crystal, symmetry, functional, result
WBaS₄, No. 88, r2SCAN+rVV10, n-type DOS effective mass 3.1 m_0; 300 K effective density of conduction-band states NC 1.4e+20 cm⁻³; gap to the next-higher conduction band 0.00 eV; hole eff. mass 1.7 m_0; valence band DOS mass 3.8 m_0; valence band effective density of states Nv at 300 K 1.8e+20 cm⁻³
C₃H₅ClN₂O, No. 14, r2SCAN+rVV10, n-type DOS effective mass 2.3 m_0; 300 K effective density of conduction-band states NC 8.8e+19 cm⁻³; gap to the next-higher conduction band 0.07 eV; hole eff. mass 4.7 m_0; valence band DOS mass 7.0 m_0; valence band effective density of states Nv at 300 K 4.7e+20 cm⁻³
Bi2MgHfO6, R3, DFT (r2SCAN), n-type DOS effective mass 1.4 m_0; 300 K effective density of conduction-band states NC 4.2e+19 cm⁻³; gap to the next-higher conduction band 1.00 eV; hole eff. mass 3.2 m_0; valence band DOS mass 13 m_0; valence band effective density of states Nv at 300 K 1.2e+21 cm⁻³
Ho₂SmLi₃S₆, No. 12, DFT (r2SCAN), n-type DOS effective mass 1.2 m_0; 300 K effective density of conduction-band states NC 3.2e+19 cm⁻³; gap to the next-higher conduction band 0.61 eV; hole eff. mass 0.96 m_0; valence band DOS mass 2.7 m_0; valence band effective density of states Nv at 300 K 1.1e+20 cm⁻³
LiNiCO₇S, No. 4, r2SCAN+U, n-type DOS effective mass 24 m_0; 300 K effective density of conduction-band states NC 2.9e+21 cm⁻³; energy difference from the first conduction band to the next with the same spin 0.00 eV; hole eff. mass 4.2 m_0; valence band DOS mass 7.6 m_0; valence band effective density of states Nv at 300 K 5.3e+20 cm⁻³
Bi₄Au₃Nd₃, No. 220, r2SCAN+rVV10, n-type DOS effective mass 0.63 m_0; 300 K effective density of conduction-band states NC 1.3e+19 cm⁻³; gap to the next-higher conduction band 0.00 eV; hole eff. mass 1.2 m_0; valence band DOS mass 7.2 m_0; valence band effective density of states Nv at 300 K 4.9e+20 cm⁻³
Na2O, Fm-3m, DFT (r2SCAN), n-type DOS effective mass 0.37 m_0; 300 K effective density of conduction-band states NC 5.6e+18 cm⁻³; hole eff. mass 6.8 m_0; valence band DOS mass 38 m_0; valence band effective density of states Nv at 300 K 6e+21 cm⁻³; energy spacing of the two uppermost valence bands 0.00 eV
Cr₂K₃RbO₈, No. 164, DFT (r2SCAN), n-type DOS effective mass 9.6 m_0; 300 K effective density of conduction-band states NC 7.5e+20 cm⁻³; gap to the next-higher conduction band 0.04 eV; hole eff. mass 9.5 m_0; valence band DOS mass 13 m_0; valence band effective density of states Nv at 300 K 1.1e+21 cm⁻³
La3ONS2, C2/m, DFT (r2SCAN), n-type DOS effective mass 1.4 m_0; 300 K effective density of conduction-band states NC 4e+19 cm⁻³; gap to the next-higher conduction band 0.35 eV; hole eff. mass 4.1 m_0; valence band DOS mass 4.8 m_0; valence band effective density of states Nv at 300 K 2.7e+20 cm⁻³
C₅H₁₂ClGaO, No. 14, r2SCAN+rVV10, n-type DOS effective mass 0.56 m_0; 300 K effective density of conduction-band states NC 1e+19 cm⁻³; gap to the next-higher conduction band 0.41 eV; hole eff. mass 2.0 m_0; valence band DOS mass 3.9 m_0; valence band effective density of states Nv at 300 K 1.9e+20 cm⁻³
lorándite TlAsS₂, -, r2SCAN+rVV10, n-type DOS effective mass 0.98 m_0; 300 K effective density of conduction-band states NC 2.4e+19 cm⁻³; gap to the next-higher conduction band 0.00 eV; hole eff. mass 1.5 m_0; valence band DOS mass 2.7 m_0; valence band effective density of states Nv at 300 K 1.1e+20 cm⁻³
VCa₅O₆, No. 12, r2SCAN+U, n-type DOS effective mass 1.7 m_0; 300 K effective density of conduction-band states NC 5.6e+19 cm⁻³; energy difference from the first conduction band to the next with the same spin 0.37 eV; hole eff. mass 13 m_0; valence band DOS mass 12 m_0; valence band effective density of states Nv at 300 K 1e+21 cm⁻³